Calculated properties

Within r2SCAN with a full core hole, an O atom (neighbours In at 2.04 Å (which has 5 O), In at 2.07 Å (5 O), In at 2.10 Å (5 O)) in amorphous oxide with a metal composition of In:Ga:Zn = 10:1:1 (melt-quench model no. 4, without defects, 1 eV smearing, energy calibration from the experimental ZnO peak position) (remark: not checked against measurements; a learned potential made the glass) is found to have an absolute height of the 1st of 3 peaks in the oxygen K-edge absorption spectrum of 0.88 Mb, a X-ray absorption cross-section σ at the 2nd of 3 O K-edge peaks of 0.84 Mb and a maximum cross-section of the 3rd of 3 peaks in the O K-edge absorption spectrum of 0.35 Mb. Within transition-state theory with Eckart tunneling on CCSD(T)//ωB97X-D3(BJ), the gas-phase reaction WCl5 + SiH3OH → W(OSiH3)Cl4 + HCl (second reactant: a molecular model of a lone silanol, in its smallest model; surface modeled: silica) (remark: not checked against measurements; strong spin-orbit coupling is left out; its basis overbinds saddles with such heavy atoms, so the barrier is probably too low) is found to have a log₁₀ of the rate coefficient in cm³ molecule⁻¹ s⁻¹ at 100 °C in the high-pressure limit of -14.1, a log₁₀ of the rate coefficient in cm³ molecule⁻¹ s⁻¹ at 200 °C in the high-pressure limit of -14.2, a log₁₀ of the rate coefficient in cm³ molecule⁻¹ s⁻¹ at 300 °C in the high-pressure limit of -14.2 and a log₁₀ of the rate coefficient in cm³ molecule⁻¹ s⁻¹ at 400 °C in the high-pressure limit of -14.2. Within HSE06 ΔSCF on r2SCAN geometries, a Zn atom (neighbours O at 1.91, 1.93 and 1.94 Å; nearest metal Zn at 3.14 Å; 2.66 Å from the defect) at an O vacancy (charge +2; the missing O was bonded to 3 In and 1 Zn; nearest metals In at 2.2 Å, In at 2.4 Å, Zn at 2.7 Å, In at 2.7 Å and Zn at 2.9 Å) in amorphous oxide with a metal composition of In:Ga:Zn = 3:1:1 (remark: not checked against measurements; a learned potential made the glass; without the cell's charged background, about 0.2 eV higher per unit of positive charge) is found to have a Zn 2p chemical shift in binding energy, referenced to the average of all Zn sites in the defect-free film of 0.76 eV. Within G0W0@ωB97X-D3(BJ)//ωB97X-D3(BJ), gaseous RuCp(SiH3)(CO)2 (name: dicarbonyl(cyclopentadienyl)(silyl)ruthenium) (remark: not checked against measurements) is found to have an ionization energy of occupied level 13, counted from the highest, degenerate levels grouped of 15.4 eV, an ionization energy of occupied level 14, counted from the highest, degenerate levels grouped of 15.7 eV, an ionization energy of occupied level 15, counted from the highest, degenerate levels grouped of 17.2 eV, an ionization energy of occupied level 16, counted from the highest, degenerate levels grouped of 18.3 eV, an ionization energy of occupied level 17, counted from the highest, degenerate levels grouped of 18.5 eV and an ionization energy of occupied level 18, counted from the highest, degenerate levels grouped of 18.8 eV. the aqueous cleavage of the Si-Ge bond of SiF3-Ge(SiH3)3 (a cluster model of SiGe) by HF (3 further explicit waters, etchant at 1 mol/L, an alternative to the lowest path found, associative path) was studied in LC-ωPBE-D3(BJ)/SMD//B3LYP-D4 (remark: this method missed its lab check; ωB97M-V's barriers for Ge and SiGe are far above those from measured etch rates), where its Gibbs free energy of activation ΔG‡ at 25 °C for the greatest climb from the reactants or any previously reached minimum equals 92.7 kJ/mol. The reaction O-SiMe(NMe2)2* + H2O → O-SiMe(NMe2)(OH)* + HNMe2 (co-reactant's ligand exchange; following O-H* + SiMe(NMe2)3 → O-SiMe(NMe2)2* + HNMe2; the grafted Si is bonded to one O of the surface) on (101)-oriented alpha-cristobalite SiO₂ with a silanol number of 4.9 OH/nm2 (all single silanols) (in-plane supercell area of 1.63 nm²) was studied in HSE06-D3(BJ)//r2SCAN+rVV10, where its calculated energy gap of the unreacted thin slab including surface states equals 4.97 eV, its energy of the slab's highest occupied state with respect to vacuum prior to reaction equals -5.79 eV, its E_LUMO − E_vac of the slab before reaction equals -0.83 eV, its calculated band gap of the thin slab after the reaction step (surface states included, any gas-phase product removed) equals 5.26 eV, its energy of the slab's highest occupied state with respect to vacuum after reaction and desorption of any gaseous byproduct equals -6.28 eV and its E_LUMO of the reacted slab vs. vacuum (any gas-phase product removed) equals -1.02 eV. The reaction Si-C + HCl → Si-Cl + H-C of one molecule with one Si-C bond in amorphous SiOCN with 11 at.% H (Si₄₀O₄₀N₁₈C₁₀H₁₄ model) (one representative site: d(Si–C) = 2.02 Å, attacked Si neighbors 2 O + 2 C, leaving C neighbors 4 Si, ∠Si–C–Si = 100°, 110°, 122° from this bond) was studied in PBE0-D3(BJ) on r2SCAN+rVV10 geometries (remark: not checked against measurements; the glass is a bond-switching model), where its encounter complex energy relative to the infinitely separated molecule and glass equals -0.45 eV. Within optB88-vdW//rev-vdW-DF2, HCOOH* → COOH* + H* on Rh(211) precovered with 5.6 Cl/nm² (in-plane cell area 1.07 nm²) (remark: the same calculation in rev-vdW-DF2 missed its lab check on clean surfaces' barriers; the barrier may be too high, as the path starts above the reactants' lowest state) is found to have a forward barrier E_a,fwd, referenced to the adsorbed reactant of 0.69 eV and a difference in gas-referenced transition-state energy between the covered and clean surfaces (covered − clean) of 0.84 eV. A Zn atom (bonded to 4 O; 2.81 Å from the defect) at an O vacancy with one H 4.2 Å away (charge +1; as H on metal; the missing O was bonded to 3 In and 1 Zn; the metals nearest to the vacant site are In at 2.0 Å, In at 2.3 Å, In at 2.5 Å, Zn at 2.6 Å and Zn at 2.6 Å) in amorphous In-Zn oxide (In:Zn = 1:1) was studied in DFT-r2SCAN (remark: not checked against measurements; a learned potential made the glass; without the cell's charged background, about 0.2 eV higher per unit of positive charge; with the core hole its sign may differ), where its initial-state ΔBE(Zn 1s) vs. the Zn mean in the defect-free film equals -0.19 eV and its initial-state Zn 1s core-level binding energy shift relative to the same atom in the defect-free structure equals -0.05 eV. MgZnO2 (Pmc21) with Hf on 6.25% of the Mg sites (1.3×10²¹ cm⁻³) (ordered alloy, periodic array of neutral dopants, at the undoped r2SCAN lattice, no spin-orbit coupling) was studied in DFT-r2SCAN (remark: not checked against measurements), where its doped-to-undoped band velocity ratio at the Fermi surface, corrected for supercell band folding equals 0.99, its retained spectral weight (unfolded band, Fermi surface) equals 91 %, its Hf-projected weight of the band at E_F equals 2.8 % and its projected weight of the undoped band on the atom to be replaced, at the Fermi surface equals 0.5 %. Within DFT-r2SCAN, a vanadium interstitial defect in molybdenum mononitride (Pnma) is found to have a V Bader charge of 1.14 e, an atomic magnetic moment of vanadium of 0 μB, a defect relaxation volume of 15.2 Å3, a minimum V-N distance of 1.87 Å and a minimum V-Mo distance of 2.35 Å. near-interfacial Ga_i defect in an a-HfO₂/a-In₃GaZn₂O₈ stack (0.1 Å into the amorphous HfO2 from interface 2, bonded to 5 O at charge +3) was studied in DFT-HSE06 (remark: one site in one model; shallow levels aren't counted; includes a wider rearrangement of the stack), where its stable charge state across the a-In₃GaZn₂O₈ band gap equals 3 e. The (O_N–C_N) defect complex in aluminium nitride (charge +1, spin 1/2, about C1 symmetry, nucleus: Al with 3 N at 1.86 to 1.89 Å and 1 C at 2.04 Å, 2.04 Å from the atom with the most spin) was studied in r2SCAN on HSE06 geometries, where its e²qQ/h of ²⁷Al equals 10.0 MHz and its spin density integrated over the atom's Voronoi cell equals 0.082 electrons. Within DFT-HSE06, an adatom of Ni on the S face on free-standing monolayer MoSSe (Janus 2H) (remark: not checked against measurements) is found to have a binding energy of the free neutral atom to the sheet (positive if bound) of 1.95 eV. Bi diffusion by exchange with a vacancy in niobium subnitride (P-31m) (Nb-site substitutional–vacancy pair, vacancy also on the Nb site) was studied in DFT-r2SCAN, where its QTAIM (Bader) net atomic charge of Bi at the saddle point equals 0.02 e, its magnetic moment of Bi at the transition state equals 0 μB, its relaxation volume ΔV_rel at the transition state equals 6.8 Å3, its shortest Bi–N separation in the transition-state geometry equals 2.38 Å and its shortest Bi–Nb separation in the transition-state geometry equals 2.89 Å. the gas-phase dissociative ionization e⁻ + SnMe2(NMe2) → SnMe(NMe2) + CH3⁺ + 2 e⁻ was studied in CCSD(T)//ωB97X-D3(BJ) (remark: not checked against measurements), where its 0 K thermochemical limit for the reaction equals 10.97 eV. The point defect Pdᵢ in silicon carbodiimide nitride (Aea2) was studied in r2SCAN with HSE06 band edges (remark: a lower state may be missing; less sure for a partly filled d or f shell; a charge may not be stable; the host's gap may be too narrow), where its ε(0/-) − E_v equals 4.03 eV, its E_c − ε(0/-) equals 1.75 eV, its ε(-/2-) − E_v equals 4.03 eV and its E_c − ε(-/2-) equals 1.74 eV. The point defect Fe_N in ditungsten nitride (I4₁/amd) was studied in optB86b-vdW on r2SCAN geometries (remark: not checked against measurements; the host's order may not be its lowest), where its Fe impurity formation energy, referenced to bulk Fe and N₂ equals 4.43 eV. Within harmonic transition-state theory on RPBE//rev-vdW-DF2, cleavage of iodine from surface-bound MoOI₃, with MoOI₂ and I both staying adsorbed, on Mo₅Si₃(110) terminated by silicon (remark: the barrier may be too low, as DFT didn't follow the whole path) is found to have a log₁₀ of the forward rate constant k_f (s⁻¹) at 200 °C of 10.0, a log₁₀ of the forward rate constant k_f (s⁻¹) at 300 °C of 10.4, a log₁₀ of the forward rate constant k_f (s⁻¹) at 400 °C of 10.8 and a log10 of the reverse reaction rate per site in s⁻¹ at unit coverages and 300 °C of 3.0. An ordered monolayer of the carboxylic acid C5H10O2 (R-COOH → RCOO* + H*, R = butyl, H* on a surface anion) on bare β-Ga2O3(010) (2.91 molecules per nm², 2 per cell) was studied in optB88-vdW on rev-vdW-DF2 geometries (remark: not checked against measurements; the uncoated surface has a lower, rebuilt form), where its energy of reaction per attached molecule starting from the unfunctionalised substrate and the gas (negative if downhill) equals -3.09 eV. Within RPBE//rev-vdW-DF2, CH₃CHI* → CH₂CHI* + H* on Cu(111) (remark: not checked against measurements) is found to have an energy change of the surface reaction, each species adsorbed on its own of 0.54 eV. A Zn atom (bonded to 4 O; 3.67 Å from the defect) at interstitial H (charge -1; as a hydroxyl; nearest metals Zn at 2.3 Å, Zn at 2.4 Å, Zn at 2.5 Å, Zn at 2.5 Å and Zn at 2.5 Å) in amorphous In-Zn oxide (In:Zn = 1:3) was studied in DFT-r2SCAN (remark: not checked against measurements; a learned potential made the glass; it may ionize in a larger cell; metals trap two of the electrons, and in HSE06 such forms are almost never as stable as charge +1; without the cell's charged background, about 0.2 eV higher per unit of positive charge; with the core hole its sign may differ), where its initial-state ΔBE(Zn 1s) vs. the Zn mean in the defect-free film equals 0.29 eV and its initial-state Zn 1s core-level binding energy shift relative to the same atom in the defect-free structure equals 0.08 eV. Within HSE06-D3(BJ)//r2SCAN+rVV10 with a ωB97M-V cluster correction, the etch step H(g) → H (on the site's neighbour Si), with none of the surface's bonds parted (the first reaction of H• near the Ge-Si back bond of (*Ge)(*Si)GeH2; once the site has reacted with 1 H2) on (100)-oriented Si₀.₅Ge₀.₅ with a 2×1 surface whose dimer atoms each carry one H (near the site: one Si that starts bonded to Si at 2.35, Si at 2.37, Si at 2.38 and Ge at 2.39 Å, 1.22 nm² cell) (remark: not checked against measurements; one random arrangement of the alloy) is found to have an energy of the product state with respect to the non-interacting reactants of -0.53 eV. Within r2SCAN+rVV10 on rescaled rev-vdW-DF2 geometries, a layer of atomic F on the Si-terminated C49-TiSi2(021) surface (axes a < c < b, 4.9 F atoms/nm²) (remark: the same calculation in rev-vdW-DF2 missed its lab check on pure metals; the real surface would probably be partly covered by its own adatoms) is found to have an integral adsorption energy per F atom relative to gaseous HF − ½ H₂, negative if exothermic of -1.41 eV. Within HSE06 ΔSCF on r2SCAN+rVV10 geometries, a C atom (bonded to 3 H and C) of intact adsorbed acetic acid on clean amorphous Al₂O₃ surface (coverage 0.90 × 10¹⁴ cm⁻²) (remark: not checked against measurements; one small patch, and a learned potential made the glass; at best metastable, as a reacted form is lower) is found to have a C 1s binding energy minus that of C bonded to 3 H and C in gaseous AcOH of 0.40 eV. Pca2₁ ZrO₂ with Mg on 3.12% and W on 3.12% of the cation sites (zero stress, single Zr₃₀MgWO₆₄ SQS cell, homogeneous polarization switching with polar and spacer layers interchanged) was studied in HSE06 on r2SCAN+rVV10 geometries (remark: not checked against measurements; the band's highest image may be no saddle; may be too low, as this method's own top may lie elsewhere; another path to the same state is lower), where its ferroelectric switching barrier equals 20.6 meV per formula unit. Within DFT-HSE06, the (Vac_Ge–Si_Ge) defect complex in rutile germanium(IV) oxide (P4₂/mnm) (charge -3, spin 1/2, about C1 symmetry, nucleus: O with 1 Si at 1.80 Å and 2 Ge at 1.90 to 1.96 Å, 2.32 Å from the atom with the most spin) is found to have a Fermi contact hyperfine coupling a_iso of ¹⁷O of -29.0 MHz, a ¹⁷O anisotropic hfi parameter (A∥ − a)/2 of -20.9 MHz, a ¹⁷O quadrupole coupling constant of 5.98 MHz, a quadrupolar asymmetry parameter η_Q of 0.05, a spin density integrated over the atom's Voronoi cell of 0.114 electrons and an atomic s spin population ρ_s (PAW sphere) of 0.004 electrons. Within DD-PBE0 on HSE06 geometries, the (Mg_C–Be_C) defect complex in cubic diamond (carbon) (charge +1, spin 1/2, about Cs symmetry, nucleus: Mg with 1 Be at 1.91 Å and 8 C at 2.02 to 2.58 Å, part of the defect, 2.02 Å from the atom with the most spin) (remark: the isotropic part lacks core polarization) is found to have an isotropic HFCC of magnesium-25 of 5.76 MHz and an axial component b of the ²⁵Mg hyperfine tensor (A_∥ = A_iso + 2b) of 2.71 MHz. the entrance-channel complex of the protolysis MoF₅(g) + CH₃CH(CH₃)OH(g) → Mo(CH₃CH(CH₃)O)F₄(g) + HF(g) (2S+1 = 2) was studied in ωB97X-D3(BJ), where its H-F bond distance (bond that forms during the reaction) equals 2.64 Å and its Mayer bond order of the new H–F bond made by the reaction equals 0.00. An O atom (bonded to C; one of 3 alike) of intact adsorbed dicobalt hexacarbonyl tert-butylacetylene on pristine (-111) facet of m-HfO₂ (coverage 0.76 × 10¹⁴ cm⁻²) was studied in HSE06 ΔSCF on r2SCAN+rVV10 geometries (remark: its lab check passed, but had no case like this; at best metastable, as a reacted form is lower; less sure, as electrons probably drifted into a level that the hole pulls down), where its binding energy E_b of the oxygen 1s level with respect to the vacuum level of the surface without adsorbates (calibrated to one measured line) equals 538.33 eV and its binding energy offset of the oxygen 1s photoemission peak from the substrate's own peak equals 2.85 eV. The 12 In atoms in a-In-Ga-O (cation ratio In:Ga = 1:5) (quenched sample no. 3, free of defects) was studied in r2SCAN with semicore states (remark: such values missed their lab check, which had only other elements; a learned potential made the glass), where its avg. ¹¹⁵In QCC magnitude (C_Q, all sites) equals 226 MHz, its mean absolute ¹¹⁵In quadrupolar coupling constant C_Q over the 5 sites coordinated by 5 O atoms equals 234 MHz and its mean absolute ¹¹⁵In quadrupolar coupling constant C_Q over the 7 sites coordinated by 6 O atoms equals 221 MHz. An ordered monolayer of the carboxylic acid C3H6O2 (R-COOH → RCOO* + ½ H2, R = ethyl) on bare Ta(110) was studied in optB88-vdW on rev-vdW-DF2 geometries (remark: this kind of calculation missed its lab check; at one density or more, a carboxylate has bent over, and binds through its carbon too), where its surface coverage that minimizes the energy per molecule (out of 3.72, 4.35 and 5.21) equals 3.72 molecules/nm².